compound	space group	method	result	lab value
InVO$_4$	Cmcm, No. 63	HSE06	theoretical least direct gap 4.83 eV; density 4.67 g/cm³; energy above competing phases -27 meV/atom	InVO4 (phase not stated): density 4.61 g/cm³ (crystalline phase)
NaNi(SO4)F	C2/c	r²SCAN+U	theoretical least direct gap 4.54 eV	-
Cu$_2$CdGeTeS$_3$	Cm, No. 8	HSE06	theoretical least direct gap 1.20 eV	-
LaNbO3(TeO3)	P-1	HSE06	theoretical least direct gap 4.98 eV; theoretical band gap with spin-orbit coupling 4.91 eV; density 5.79 g/cm³; energy above competing phases -8 meV/atom	-